At the PET-MAD-S 1.6 (machine-learned potential) level, indium(I) bromide (space group Pm-3m) shows a G_VRH of 7.87 GPa, a VRH Young's modulus of 21.21 GPa, a C11 of 37.28 GPa, a C12 of 16.10 GPa, a C44 of 6.44 GPa and a Poisson's ratio νH in the Hill approximation of 0.347.